Task: estimate the PET-OMat-S (machine-learned potential) result for a neutral Mg vacancy in chalcopyrite MgSiN2 [I-42d] (32-atom cell, from the pure elements).
Answer: formation energy 5.5 eV